crystal, space group, system, functional, result
Ag₂ZnSnS₄, Pc, -0.75% biaxial strain in the (001) plane, HSE06, calculated smallest valence-to-conduction band gap at the same k-point 1.839 eV; energy relative to the unstrained structure 0.669 meV per atom; average in-plane stress (σxx + σyy)/2 (tensile > 0) -0.608 GPa
brownmillerite-type Sr₂In₂O₅, -, "+1.6% uniaxial strain along [100], other dimensions held", PBEsol, calculated smallest valence-to-conduction band gap at the same k-point 0.941 eV
NaCuHgSnSe₄, I4̄, +1.2% biaxial strain in the (110) plane, HSE06, calculated smallest valence-to-conduction band gap at the same k-point 0.901 eV; energy relative to the unstrained structure 1.438 meV per atom; average in-plane stress (σxx + σyy)/2 (tensile > 0) 0.841 GPa
AlBNP, Pmc2₁, -, vdW-DF2, calculated smallest valence-to-conduction band gap at the same k-point 1.557 eV